Computed values

Formula & Symmetry & System & measured & Functional & Result \\
\hline
ZrNb$_2$MoSi$_4$ & R$\bar{3}$m & - & - & PET-OMAD-S (machine-learned potential) & lowest zone-center optical phonon frequency (negative if imaginary) 116.1 cm⁻¹ \\
W$_3$Ru$_4$Ti & I4/mmm & at the lattice parameters of Nb$_3$Ru$_4$Ti & - & GGA-PBEsol & stiffness matrix element C33 320.2 GPa; stiffness matrix element C44 98.42 GPa; Voigt-Reuss-Hill Poisson ratio ν$_{VRH}$ 0.358; speed of sound (longitudinal, polycrystalline) 5.070 km/s; transverse elastic wave velocity in the polycrystal 2.385 km/s; Debye temperature from elastic constants 322.9 K \\
Pt$_3$NiTe$_8$ & R$\bar{3}$m & - & - & r2SCAN+D3(BJ) & DOS near E$_F$ (about ±0.4 eV) 0.356 states/eV per atom \\
C16F8I2 & P21/c & at 8 GPa & - & rVV10 & electron effective mass 2.25 mₑ \\
ZrGe$_2$ & P6$_2$22 & at the lattice parameters of TiGe$_2$ & unstrained ZrGe2 (oC12 (ZrSi2), Cmcm): band gap = 0 eV (a metal, no gap) & r²SCAN & calculated bandgap energy 0.00 eV \\
Mg$_2$Co$_2$Ga$_3$ & C2/m & - & - & PET-OMat-S (machine-learned potential) & lowest zone-center optical phonon frequency (negative if imaginary) 93.94 cm⁻¹ \\
Zr$_6$WPd & I4/mmm & at the lattice parameters of Nb$_6$WPd & - & mBEEF & DOS near E$_F$ (about ±0.2 eV) 1.132 states/eV per atom \\
Ti6C3N2 & C2/m & - & - & GFN1-xTB (tight binding) & volume per atom 10.4 Å³/atom \\
Ba$_2$TiO$_2$S$_2$ & P2$_1$/m & - & - & evGW0@r2SCAN & calculated minimum vertical band gap 5.154 eV \\
ScNb$_3$C$_2$P$_2$ & P3m1 & - & - & HSE & calculated bandgap energy 0.00 eV \\
C$_8$H$_{12}$ & C2/c & external pressure of 6 GPa & - & DFT-LDA & directional harmonic mean hole mass ⟨1/m$_h$*⟩⁻¹ 4.427 mₑ \\
CFN & I4mm & - & - & HSE06+D3(BJ) & calculated minimum vertical band gap 7.912 eV \\